First-principles data

Calculations on the etch step CF3I(g) → CF3 (on 1 O and 1 Zr) + I (on 2 Zr), with the surface's O-Zr formed (CF3I breaking its C-I bond) on clean (001) facet of m-ZrO2 (1.07 nm² cell) with r2SCAN+rVV10 (remark: the surface is metastable, as it has a lower form) yield a Bader charge of the reacting Zr atom at the transition state of 2.61 e, a Bader charge of the reacting O atom at the transition state of -1.14 e, a Bader charge of the reacting C atom at the transition state of 1.94 e and a Bader charge of the reacting I atom at the transition state of -0.19 e. Calculations on the band of the rock of CH2 bonded to two C (mixed with the rock of CH3 bonded to C; one mode per cell) at the reacting site after the step O-H* + Ru(EtCp)(dmpd) → O-Ru(EtCp)* + Hdmpd (dmpd = 2,4-dimethylpentadienyl) on hydroxylated m-HfO2(-111) surface (OH coverage: 2.3 nm⁻² terminal, 2.3 nm⁻² bridging) (1.3 nm² cell) with rev-vdW-DF2 (remark: not checked against measurements; the product may have lower forms) yield an infrared intensity (per cell, field normal to the surface) of 1.4 km/mol. With HSE06, we obtain for a vacancy of Ge in alpha-quartz GeO2 (space group P3121) (net spin 1 μB at charge -1 and 0 μB at charge -2, in a metastable form at charge -1) (remark: one charge is never the lowest (negative U); one vibration describes it poorly; such values missed their lab check) an effective phonon energy (charge -1, along the -1/-2 configuration coordinate) of 22 meV, a Huang Rhys factor (charge -2, from the geometry of charge -1) of 35 and an effective phonon energy (charge -2, along the -1/-2 configuration coordinate) of 47 meV. With r2SCAN+rVV10//rev-vdW-DF2, we obtain for SiH3Cl* → SiH3* + Cl* on Co/Si-terminated CoSi(100) with 3.4 preadsorbed CO per nm² (1.17 nm² cell) (remark: the same calculation in rev-vdW-DF2 missed its lab check on clean surfaces' barriers; the barrier may be too high, as the path starts above the reactants' lowest state; the slab's lower magnetic state isn't used) a reverse activation barrier from the separately adsorbed products of 0.69 eV and an energy of the transition state relative to the gas-phase reactant of -1.43 eV. Calculations on the gas-phase ligand exchange Ni(CH2CHCH2)Cp + SiH2I2 → NiCpI + SiH2ICH2CHCH2 with PW6B95-D3(BJ)//ωB97X-D3(BJ) (remark: not checked against measurements) yield a reaction enthalpy at 298 K of -26.5 kJ/mol. With RPBE//rev-vdW-DF2, we obtain for the reaction IrCl3* + Si* → IrCl2* + SiCl* on Si-terminated IrSi(011) (axes b < a < c) precovered with 7.6 Si per nm² (1.57 nm² cell) (remark: an adsorbed state may be short-lived; it may split as it lands; the surface itself rearranges) an activation barrier from the separately adsorbed reactants of 0.70 eV. With r2SCAN, we obtain for a Zn atom (bonded to 4 O; 3.89 Å from the defect) at interstitial H (charge -1; as a hydroxyl; nearest metals Ga at 2.3 Å, Zn at 2.4 Å, Zn at 2.6 Å, Zn at 2.7 Å and Zn at 2.9 Å) in a-GaZnO (Ga:Zn = 1:1) (remark: such values missed their lab check; a learned potential made the glass; metals trap two of the electrons) a quadrupole coupling C_Q of ⁶⁷Zn of 24.2 MHz and a field-gradient asymmetry η of 0.17. Calculations on Pt migration by the interstitial mechanism in BN (space group F-43m) (path: the lowest for long-range travel, charge 0) with r2SCAN (remark: not checked against measurements) yield a migration barrier of 4.34 eV, a migration volume (positive if pressure raises the barrier) of -1.1 Å³, a slope of the migration barrier with tensile biaxial strain in the (001) plane (minimum over orientations) of -11 meV/%, a slope of the migration barrier with tensile biaxial strain in the (001) plane (maximum over orientations) of 102 meV/%, a slope of the migration barrier with tensile strain under uniaxial stress along [110] (minimum over orientations) of -20 meV/% and a slope of the migration barrier with tensile strain under uniaxial stress along [110] (maximum over orientations) of 65 meV/%. Calculations on the gas-phase reaction of PtCl2(CO)2 with HBr giving the oxidative-addition product PtHBrCl2(CO)2 with PBE0-D3(BJ)//ωB97X-D3(BJ) (remark: the same calculation in ωB97M-V missed its lab check on transition metals' reaction enthalpies) yield a reaction enthalpy at 298 K of 92.2 kJ/mol. With r2SCAN+rVV10 on rev-vdW-DF2 geometries, we obtain for an ordered monolayer of C6H6O (R-OH → RO* + H*, R = phenyl, H* on a surface anion) on bare monoclinic WO3(001) (remark: not checked against measurements; a small difference, which magnifies errors; at one density or more, protons moved, so the layer isn't quite the equation's product) a reaction energy per added molecule (on going from 1.84 to 3.69 per nm², negative if favourable) of -1.5 eV. Calculations on Mn on Ga's site next to interstitial F in wurtzite GaN (space group P63mc) (charge +2, spin 1/2, about Cs symmetry, nucleus: Ga with 4 N at 1.92 to 2.01 Å, 3.04 Å from the atom with the most spin, mean of 2 alike) with r2SCAN on HSE06 geometries (remark: may be spin-contaminated; the isotropic part lacks core polarization; in a test radical the isotropic part was over 25% off the all-electron value) yield an isotropic ⁶⁹Ga hyperfine coupling a of 35.4 MHz and an axial ⁶⁹Ga hyperfine coupling b (A∥ = a + 2b) of 3.09 MHz. Calculations on the surface reaction HCOOH_ads → HCO_ads + OH_ads on Ru(10-15) with an O precoverage of 8.9 × 10¹⁴ atoms/cm² (1.35 nm² cell) with optB88-vdW//rev-vdW-DF2 (remark: the same calculation in rev-vdW-DF2 missed its lab check on clean surfaces' barriers; the barrier may be too high, as the path starts above the reactants' lowest state; the layer rearranges into a higher form than its reference, and a lower one may exist; the search may have missed a lower arrangement of the layer) yield an activation barrier from the adsorbed reactant of 1.25 eV and an energy of the transition state less that on the clean surface, both relative to the gas of 1.11 eV. Calculations on heavily chlorine-doped GaN (P63mc, 6.25% of the nitrogen replaced, 2.7×10²¹ dopant atoms/cm³) (periodic array of neutral dopants, at the undoped r2SCAN lattice, no spin-orbit coupling) with HSE06 on r2SCAN geometries (remark: not checked against measurements; the structure may be peculiar to so small a cell; one dopant per cell can't show mixed charge states) yield a number of free carriers per dopant in the host's bands of 0.00. Calculations on Fe on Y's site in cubic Y2O3 (space group Ia-3) (charge -2, spin 3/2, on the Y site with 6 O at a mean 2.28 Å, about C1 symmetry, nucleus: Fe with 3 O at 1.96 to 2.14 Å, part of the defect and with the most spin) with r2SCAN on HSE06 geometries (remark: transition-metal guests' couplings missed their lab check; the orbital term is left out, and may be large) yield an isotropic ⁵⁷Fe hyperfine coupling a of -28.6 MHz and an axial ⁵⁷Fe hyperfine coupling b (A∥ = a + 2b) of 5.15 MHz. With RPBE, we obtain for the oxygen monovacancy in the near-interface region of nitrogen-incorporated SiO2 on the 4H-SiC polar faces (0.4 Å into the amorphous SiO2 from interface 1, the Si face, (0001), of 4H-SiC against nitrided SiO2, total charge 0, reaction: Si-Si + HCl → Si-Cl + H-Si) (remark: one path at one site in one model; may include a change elsewhere in the stack; not checked against measurements) an energy of the initial state relative to the neutral site alone and HCl in the gas of 0.85 eV, an energy of the transition state relative to the neutral site alone and HCl in the gas of 1.73 eV and an energy of the final state relative to the neutral site alone and HCl in the gas of 0.13 eV. With HSE06 + transition-state theory with r2SCAN prefactors, we obtain for H interstitial in amorphous InGaZnO4 (cooling rate 3 K/ps) (168-atom sample no. 2) (remark: a learned potential made the glass; the activation energy is too high, to judge by measurements) a log10 of the defect's diffusivity in cm²/s (charge +1, at 100 °C) of -18.2 and a log10 of the defect's diffusivity in cm²/s (charge +1, at 200 °C) of -14.7. Calculations on gaseous PtO3 (name: platinum trioxide) with binary-encounter-Bethe (BEB) theory on G0W0 levels//ωB97X-D3(BJ) (remark: not checked against measurements) yield an electron-impact ionization rate coefficient (Maxwellian electrons, kT = 2 eV) of 8.8e-17 m³/s, an electron-impact ionization rate coefficient (Maxwellian electrons, kT = 3 eV) of 9.9e-16 m³/s, an electron-impact ionization rate coefficient (Maxwellian electrons, kT = 5 eV) of 8.3e-15 m³/s and an electron-impact ionization rate coefficient (Maxwellian electrons, kT = 10 eV) of 5.2e-14 m³/s. Calculations on a surface O atom (bonded to 3 Al; 3.7 Å below the adsorbate-free surface's top heavy atom) beside intact adsorbed GaEt3 on am-Al2O3 with a surface F concentration of 7.2 at./nm² (coverage 0.90 per nm²) with r2SCAN+rVV10 (remark: one small patch, and a learned potential made the glass; the surface is metastable, as it has a lower form; a bond of the surface opens) yield a shortest bond length O-Al of 1.79 Å and a longest bond length O-Al of 1.85 Å. Calculations on ZrO2:N,H in the polar Pca21 orthorhombic phase, 1.56% N and 1.56% H anion-site substitution (stress-free, Zr32O62NH cell, lowest unconstrained path found for polarization reversal in 32 formula units) with LDA (remark: not checked against measurements; its saddle is one of uniform reversal) yield a switching barrier of 34.0 meV per formula unit. Calculations on gaseous HfMeF2 (name: difluoro(methyl)hafnium) with binary-encounter-Bethe (BEB) theory on G0W0 levels//ωB97X-D3(BJ) (remark: not checked against measurements) yield a total electron-impact ionization cross section at 8 eV of 0.0601 Å², a total electron-impact ionization cross section at 10 eV of 0.367 Å², a total electron-impact ionization cross section at 12 eV of 0.801 Å², a total electron-impact ionization cross section at 15 eV of 1.57 Å², a total electron-impact ionization cross section at 20 eV of 3.72 Å² and a total electron-impact ionization cross section at 30 eV of 6.70 Å². With ωB97M-V/SMD//B3LYP-D4, we obtain for the aqueous Si-O bond scission in Si(NH2)3-OSiH3, a silicon oxynitride cluster, by HF in the presence of H3PO4 (3 further explicit waters, etchant at 1 mol/L, its parts already together, associative path) (remark: this method missed its lab check) a Gibbs energy of the fourth transition state relative to the separated reactants (Si-O forms and H transfer, 25 °C) of -39.9 kJ/mol, a Gibbs energy of the fourth intermediate relative to the separated reactants (adduct, 25 °C) of -141.3 kJ/mol, a Gibbs energy of the fifth transition state relative to the separated reactants (Si-O breaks and 2 H transfers, 25 °C) of -43.9 kJ/mol and a Gibbs energy of the product complex relative to the separated reactants (25 °C) of -85.1 kJ/mol. With BEEF-vdW on rescaled rev-vdW-DF2 geometries, we obtain for outward diffusion of B at the Mo(111) surface (1.9 B atoms/nm², from its most stable site up to 2.15 Å deep to that on the surface) (remark: not checked against measurements; a host atom moved far off its site; a whole plane shifted sideways, so it may depend on the slab's size) an overall barrier (without zero-point energy) of 1.43 eV. With r2SCAN, we obtain for interstitial Mo in amorphous ZnSnO3 (charge +5, mean over cells) (remark: a learned potential made the glass; charge or spin leaves the guest in some cells) a Bader charge of Mo (at the start of migration) of 2.84 e, a net spin moment (at the start of migration) of 1 μB, a distance from Mo to its nearest atom (at the start of migration) of 1.77 Å and a strain energy of the glass (at the start of migration) of 11.06 eV. Calculations on the reaction O-H* + AlMe3 → O-AlMe2* + CH4 (first ligand exchange) on β-phase Si3N4(0001) at coverages of 6.0 OH nm⁻² and 6.0 NH nm⁻² (1.50 nm² cell) with r2SCAN+rVV10 yield a length of the new Al-O bond in the product of 1.73 Å. With rev-vdW-DF2, we obtain for O incorporated interstitially just under the mixed Al–Ru termination of RuAl(110) (the most weakly bound atom of an adsorbed layer of 5.3 O atoms/nm² (4 per cell), with the others left on the surface, most stable site up to 2.15 Å deep) a height of O above the clean surface's top atoms of -0.74 Å, a distance from O to the nearest Al of 1.87 Å, a distance from O to the nearest Ru of 2.15 Å, a distance from O to the nearest other O of the layer of 2.70 Å and a Bader charge of O of -1.36 e. With DD-PBE0 on HSE06 geometries, we obtain for the complex formed by Sc replacing Hf and Si replacing Hf in HfZrO4 (space group Pc) (polar orthorhombic phase, Hf and Zr in alternate (001) planes, charge 0, spin 1/2, about C1 symmetry, nucleus: Sc with 7 O at 2.04 to 2.80 Å, part of the defect, 2.8 Å from the atom with the most spin) (remark: not checked against measurements; a lower, rearranged state exists) a quadrupole coupling eQVzz/h of ⁴⁵Sc of -20.6 MHz. With HSE06-D3(BJ)//r2SCAN+rVV10, we obtain for the reaction CCl4(g) → CCl3* + Cl* (dissociative adsorption; CCl3 goes to the P atom and Cl to the In atom) at the two atoms of one dimer (bare In and bare P) on clean InP(001)-2×4 with mixed dimers (2.77 nm² cell) (remark: r2SCAN+rVV10 missed its lab check on barriers) an activation barrier (from the adsorbed state) of 0.60 eV, a transition-state energy (relative to the separated reactants) of 0.10 eV, a reverse barrier of 2.66 eV and an overall barrier (largest rise from any state to a later one) of 0.60 eV. With G0W0@ωB97X-D3(BJ)//ωB97X-D3(BJ), we obtain for gaseous TeBr2 (name: tellurium dibromide) (remark: not checked against measurements) a binding energy of occupied level 8 (counted from the highest, with levels of like energy grouped) of 24.3 eV and a binding energy of occupied level 9 (counted from the highest, with levels of like energy grouped) of 25.1 eV. Calculations on Cu replacing Hf in zircon-type HfSiO4 (charge -3) with r2SCAN (remark: such values missed their lab check, which had only other elements; the frozen core may make Hf's shifts 10 to 20% too large) yield an initial-state Hf 4f binding-energy shift from the perfect crystal (mean over 4 atoms 3.5 Å from the defect's centre) of -1.14 eV. Calculations on rock salt Al0.75Sc0.25N with P on 4.17% of the anion sites (stress-free, one quasi-random Al36Sc12P2N46 cell) with HSE06 on r2SCAN+rVV10 geometries (remark: not checked against measurements) yield a highest filled level relative to the wurtzite phase's (aligned at the anions) of 1.51 eV and a lowest empty level relative to the wurtzite phase's (aligned at the anions) of -0.28 eV. With rev-vdW-DF2, we obtain for a single W-for-Si substitution 0.7 Å under the mixed Si–Ti termination of TiSi(210) (axes b < c < a) (remark: this method missed its lab check on pure metals) a substitution energy (W taken from solid W, Si returned to solid Si) of 2.97 eV and a segregation energy (from the like site 5.0 Å deep, negative if this site is favored) of -0.19 eV. Calculations on Cl at the Cu/α-Al2O3 coincidence phase boundary, (111) plane of Cu against the O-terminated (0001) plane of α-Al2O3 (one solute atom per 0.72 nm², matched at 13:4 surface cells, rotated by 13.9°, Al2O3 strained by -4.2% and -4.2%) with PBEsol (remark: the same calculation in r2SCAN missed its lab check; an idealized interface, with no sites tried inside the Al2O3; the conductor would break within itself first; the fracture surfaces are metastable; the bare oxygen-rich face may have a lower form) yield a Rice-Wang change in the work of separation per solute atom (negative if embrittling) (solute on the Cu fracture surface) of -3.25 eV.